DFT results

Calculations on a sheet of V3Te2 (space group I4/mmm) (3 layers) with r2SCAN+D3(BJ) yield a N(E) within ~0.2 eV of EF of 0.704 states/eV per atom.
With PBEsol, we obtain for Cl6K2Pu (space group No. 12) a maximum local spin moment of 3.951 μ_B.
Calculations on Br5ClCsLiTe (space group No. 1) with PBEsol yield a bulk elastic modulus of 12 GPa.
Calculations on the (111) face of Cu2P (space group No. 225) (9.4 Å slab) with r2SCAN+D3(BJ) yield a WF of 4.6 eV.
Calculations on a neutral tellurium vacancy (V_{Te}) (next to 2 Nb and 3 Te) in a sheet of GeNbTe4 (36 atoms per supercell) with PBEsol (remark: doubtful: the cells may differ in a second way, such as a distortion that only some of them made, so their differences needn't come from the stated change) yield a WF of 4.2 eV.
Calculations on the (110) face of RhTi2 (space group No. 139) (8.6 Å slab) with r²SCAN yield a surface energy γ of 2.3 J/m2.
Calculations on neutral carbon at an interstitial site (C_{i}) in PtSiTi (space group No. 62) (24-atom supercell, elemental reference states) with PBEsol yield an E_f of 2.0 eV.
Calculations on silver tantalate (space group No. 221) with GW (G₀W₀@r2SCAN) yield a calculated E_gap of 2.9 eV.
With HISS, we obtain for a 2D sheet of zinc telluride (space group No. 166) (3-layer stack) an electron effective mass of 0.12 m₀.
Calculations on the (11-20) face of BeTe2Zn (space group No. 156) (4.1 Å slab) with r2SCAN+rVV10 yield an ionisation energy of 6.0 eV.
Calculations on As3LaSb3Y5 (space group No. 8) with MS-PBEl yield a N(E) within ~0.4 eV of EF of 0.139 states/eV per atom.
With PET-OMat-S (machine-learned potential), we obtain for a zinc substitutional on copper (Zn_{Cu}) in BaCu2Ni (space group No. 166) (substitution level 1/16) a substitutional energy of -0.4 eV.
Calculations on a (110)-cut slab of CuGeP2 (around 8 Å in thickness, indices relative to the ordered structure's axes, outermost P exchanged for Sb) with SOGGA yield a WF of 4.7 eV.
With r²SCAN, we obtain for a lead substitutional on tin (Pb_{Sn}) (next to 3 Au and 1 Sb) in Au2SbSn2 (space group No. 36) (substitution level 1/12) a substitutional energy of 0.0 eV.
Calculations on GaLa4Sb (space group No. 15) with MVS yield a N(E) within ~0.4 eV of EF of 0.965 states/eV per atom.
With PBEsol+DMFT, we obtain for vanadium monosulfide (space group No. 187) a largest persistent d-electron local moment in the paramagnet of 0.293 μ_B and a max. d-shell μ_inst of 1.902 μ_B.
Calculations on Zn substituting for Pd (next to 7 Mg, 6 Pd and 1 Sn) in Mg5Pd6Sn (space group P2/m) (1 in 12) with HSE06 yield a N(E) within ~0.4 eV of EF of 0.292 states/eV per atom.
With rev-vdW-DF2, we obtain for a sheet of Sn2PtS6 (space group C2/m) (2 layers) an ionisation energy of 6.5 eV.
Calculations on Ba2MgF6 (space group I4/mmm) with SevenNet-0 (machine-learned potential) yield a formation enthalpy of -3.7 eV atom⁻¹.
Calculations on a neutral germanium vacancy (V_{Ge}) (site 2 of 2) in Ge2O8ScTa (space group No. 82) (24 atoms per supercell) with DD-r2SCANH yield a calculated maximum gap around the Fermi energy of 3.480 eV, a calculated electronic gap between occupied and empty levels of 3.480 eV, a M_tot per cell of 4 μ_B and a maximum local spin moment of 0.856 μ_B.
Calculations on the (11-20) face of Co3Cu4 (space group No. 160) (5.0 Å slab) with PBEsol yield a magnetic moment per atom of 0.7 Bohr magnetons per atom.
Calculations on the (10-10) surface of Y3Pd2Zn (space group P-3m1) (8.5 Å film) with HISS yield a WF of 3.3 eV.
Calculations on a neutral nickel-on-zinc antisite defect (Ni_{Zn}) in GaIr2NiZn2Zr3 (space group No. 8) (27 atoms per supercell) with PBEsol yield a N(E) within ~0.4 eV of EF of 0.682 states/eV per atom.
With HISS, we obtain for Ge3Hf5 (space group No. 193) a N(E) within ~0.4 eV of EF of 0.355 states/eV per atom.